Task: estimate the DFT (r2SCAN) result for Cu at an interstitial site (Cu_i) in orthorhombic Ni9GaB8 (space group Cmcm, No. 63).
Answer: total magnetic moment of the cell with one extra Cu atom relative to the pristine cell 0.00 Bohr magnetons

Task: estimate the DFT (r2SCAN) result for interstitial Cu in fluorite-type CoSi2 (space group Fm-3m).
Answer: total magnetic moment of the cell with one extra Cu atom relative to the pristine cell 0.00 Bohr magnetons

Q: What does DFT (r2SCAN) give for interstitial Cu in Ni7Pt3 (space group Pmm2)?
A: The total magnetic moment of the cell with one extra Cu atom relative to the pristine cell is 0.57 Bohr magnetons.

Task: estimate the DFT (r2SCAN) result for Cu at an interstitial site (Cu_i) in orthorhombic trinickel boride (space group Pnma, No. 62).
Answer: total magnetic moment of the cell with one extra Cu atom relative to the pristine cell 0.00 Bohr magnetons

Task: estimate the DFT (r2SCAN) result for Cu at an interstitial site (Cu_i) in hexagonal LaPd2Pt3 (space group P6/mmm, No. 191).
Answer: total magnetic moment of the cell with one extra Cu atom relative to the pristine cell 0.00 Bohr magnetons